Simulation summary

1. C18H16N2S2 (P21/c): r2SCAN+rVV10 S 3p orbital occupancy per atom 3.9, mean energy of the filled sulfur 3p states measured from the valence band edge -2.60 eV
2. La2RhCuGe2 (P-6m2): r2SCAN meta-GGA La 5d orbital occupancy per atom 2.0, mean energy of the filled lanthanum 5d states measured from the Fermi level -2.20 eV, La 4f orbital occupancy per atom 0.2, mean energy of the filled lanthanum 4f states measured from the Fermi level -1.46 eV, Rh 4d orbital occupancy per atom 8.4, mean energy of the filled rhodium 4d states measured from the Fermi level -2.41 eV
3. LaBi$_4$Fe$_5$O$_{15}$ (#1): r2SCAN+U Bi 6p orbital occupancy per atom 1.3, mean energy of the filled bismuth 6p states measured from the valence band edge -3.64 eV, Fe 3d orbital occupancy per atom 5.7, mean energy of the filled iron 3d states measured from the valence band edge -5.51 eV, O 2p orbital occupancy per atom 5.1, mean energy of the filled oxygen 2p states measured from the valence band edge -2.65 eV
4. Nd$_2$WO$_6$ (neodymium oxytungstate) (#19): r2SCAN meta-GGA Nd 5d orbital occupancy per atom 1.1, mean energy of the filled neodymium 5d states measured from the valence band edge -2.55 eV, W 5d orbital occupancy per atom 3.0, mean energy of the filled tungsten 5d states measured from the valence band edge -4.05 eV, O 2p orbital occupancy per atom 4.9, mean energy of the filled oxygen 2p states measured from the valence band edge -1.94 eV
5. Y$_4$AuPSe$_2$ (#10): r2SCAN meta-GGA Y 4d orbital occupancy per atom 2.1, mean energy of the filled yttrium 4d states measured from the Fermi level -3.00 eV, Au 5d orbital occupancy per atom 9.5, mean energy of the filled gold 5d states measured from the Fermi level -5.38 eV, P 3p orbital occupancy per atom 4.0, mean energy of the filled phosphorus 3p states measured from the Fermi level -3.08 eV
6. Zr2RhAu6 (C2/m): r2SCAN meta-GGA Zr 4d orbital occupancy per atom 3.0, mean energy of the filled zirconium 4d states measured from the Fermi level -3.31 eV, Rh 4d orbital occupancy per atom 8.4, mean energy of the filled rhodium 4d states measured from the Fermi level -2.81 eV, Au 5d orbital occupancy per atom 9.6, mean energy of the filled gold 5d states measured from the Fermi level -5.02 eV
7. BaCr$_4$Sb$_2$O$_{12}$ (#87): r2SCAN+U Sb 5p orbital occupancy per atom 1.0, mean energy of the filled antimony 5p states measured from the valence band edge -5.54 eV, O 2p orbital occupancy per atom 5.1, mean energy of the filled oxygen 2p states measured from the valence band edge -3.44 eV
8. NaLi$_5$Sn$_4$ (#160): r2SCAN meta-GGA Sn 5s orbital occupancy per atom 1.5, mean energy of the filled tin 5s states measured from the Fermi level -7.27 eV, Sn 5p orbital occupancy per atom 3.2, mean energy of the filled tin 5p states measured from the Fermi level -2.30 eV
9. RbH$_2$TeCl$_8$ (#2): r2SCAN+rVV10 Te 5p orbital occupancy per atom 2.6, Cl 3p orbital occupancy per atom 5.4, mean energy of the filled chlorine 3p states measured from the Fermi level -2.52 eV
10. Ba$_2$Pd$_4$Sn$_3$Sb (#115): r2SCAN meta-GGA Sn 5p orbital occupancy per atom 2.9, mean energy of the filled tin 5p states measured from the Fermi level -2.60 eV, Sb 5s orbital occupancy per atom 1.7, mean energy of the filled antimony 5s states measured from the Fermi level -9.45 eV, Sb 5p orbital occupancy per atom 3.7, mean energy of the filled antimony 5p states measured from the Fermi level -2.98 eV
11. VPd$_6$In (#123): r2SCAN meta-GGA V 3d orbital occupancy per atom 3.6, mean energy of the filled vanadium 3d states measured from the Fermi level -1.94 eV, Pd 4d orbital occupancy per atom 9.3, mean energy of the filled palladium 4d states measured from the Fermi level -2.82 eV, In 5s orbital occupancy per atom 1.2, mean energy of the filled indium 5s states measured from the Fermi level -5.78 eV
12. DySb (dysprosium monoantimonide) (#221): r2SCAN+rVV10 Dy 5d orbital occupancy per atom 2.1, Sb 5s orbital occupancy per atom 1.6, mean energy of the filled antimony 5s states measured from the Fermi level -9.43 eV, Sb 5p orbital occupancy per atom 3.7, mean energy of the filled antimony 5p states measured from the Fermi level -2.66 eV
13. NbW$_4$Mo (#12): r2SCAN meta-GGA Nb 4d orbital occupancy per atom 4.3, mean energy of the filled niobium 4d states measured from the Fermi level -2.70 eV, W 5d orbital occupancy per atom 4.9, mean energy of the filled tungsten 5d states measured from the Fermi level -2.84 eV, Mo 4d orbital occupancy per atom 5.2, mean energy of the filled molybdenum 4d states measured from the Fermi level -2.80 eV
14. PbFe$_2$(SeO$_3$)$_4$ (#1): r2SCAN+U Pb 6s orbital occupancy per atom 1.9, mean energy of the filled lead 6s states measured from the valence band edge -5.63 eV, Pb 6p orbital occupancy per atom 0.8, mean energy of the filled lead 6p states measured from the valence band edge -3.17 eV, Fe 3d orbital occupancy per atom 5.6, mean energy of the filled iron 3d states measured from the valence band edge -6.01 eV
15. SrRuGe (P4/nmm): r2SCAN+rVV10 Ru 4d orbital occupancy per atom 7.7, mean energy of the filled ruthenium 4d states measured from the Fermi level -2.12 eV, Ge 4s orbital occupancy per atom 1.5, mean energy of the filled germanium 4s states measured from the Fermi level -8.97 eV, Ge 4p orbital occupancy per atom 3.2, mean energy of the filled germanium 4p states measured from the Fermi level -3.02 eV
16. HfTiMnRu (#216): r2SCAN meta-GGA Hf 5d orbital occupancy per atom 3.1, mean energy of the filled hafnium 5d states measured from the Fermi level -2.48 eV, Ti 3d orbital occupancy per atom 2.8, mean energy of the filled titanium 3d states measured from the Fermi level -1.92 eV, Mn 3d orbital occupancy per atom 5.9, mean energy of the filled manganese 3d states measured from the Fermi level -1.60 eV
17. K$_3$PtP$_2$ (#15): r2SCAN+rVV10 K 3p orbital occupancy per atom 6.0, mean energy of the filled potassium 3p states measured from the Fermi level -15.19 eV, Pt 5d orbital occupancy per atom 9.1, mean energy of the filled platinum 5d states measured from the Fermi level -2.84 eV, P 3p orbital occupancy per atom 4.0, mean energy of the filled phosphorus 3p states measured from the Fermi level -3.02 eV
18. Bi3Sb (R3m): r2SCAN+rVV10 Bi 6s orbital occupancy per atom 1.9, mean energy of the filled bismuth 6s states measured from the Fermi level -10.93 eV, Bi 6p orbital occupancy per atom 3.1, mean energy of the filled bismuth 6p states measured from the Fermi level -2.74 eV, Sb 5s orbital occupancy per atom 1.8, mean energy of the filled antimony 5s states measured from the Fermi level -9.13 eV
19. Sr6N3I2Cl (P-3m1): r2SCAN+rVV10 N 2p orbital occupancy per atom 4.9, mean energy of the filled nitrogen 2p states measured from the valence band edge -0.33 eV, I 5p orbital occupancy per atom 5.7, mean energy of the filled iodine 5p states measured from the valence band edge -3.31 eV, Cl 3p orbital occupancy per atom 5.7, mean energy of the filled chlorine 3p states measured from the valence band edge -4.96 eV
20. FeSn (iron monostannide) (#51): r2SCAN meta-GGA Fe 3d orbital occupancy per atom 6.8, mean energy of the filled iron 3d states measured from the Fermi level -2.68 eV, Sn 5s orbital occupancy per atom 1.6, mean energy of the filled tin 5s states measured from the Fermi level -7.15 eV, Sn 5p orbital occupancy per atom 2.7, mean energy of the filled tin 5p states measured from the Fermi level -3.34 eV
21. La$_2$Ag$_6$Zn (#164): r2SCAN meta-GGA Zn 3d orbital occupancy per atom 10, mean energy of the filled zinc 3d states measured from the Fermi level -7.28 eV
22. SrLa$_5$N$_6$ (#12): r2SCAN meta-GGA La 5d orbital occupancy per atom 1.6, mean energy of the filled lanthanum 5d states measured from the Fermi level -1.56 eV, La 4f orbital occupancy per atom 0.2, mean energy of the filled lanthanum 4f states measured from the Fermi level -0.80 eV, N 2p orbital occupancy per atom 4.0, mean energy of the filled nitrogen 2p states measured from the Fermi level -0.97 eV
23. La3Pd2Zn9 (Immm): r2SCAN meta-GGA Zn 3d orbital occupancy per atom 10, mean energy of the filled zinc 3d states measured from the Fermi level -7.42 eV
24. Ba$_2$AgZn$_4$Al$_3$ (#115): r2SCAN meta-GGA Ba 5p orbital occupancy per atom 6.0, mean energy of the filled barium 5p states measured from the Fermi level -13.37 eV, Ag 4d orbital occupancy per atom 9.9, mean energy of the filled silver 4d states measured from the Fermi level -5.03 eV, Zn 3d orbital occupancy per atom 10, mean energy of the filled zinc 3d states measured from the Fermi level -7.32 eV